Computed values

Al₅P₄As in R-3m, No. 166
functional: TM
electronic DOS in a window of about ±0.2 eV centered on the Fermi energy: 0.283 states/eV per atom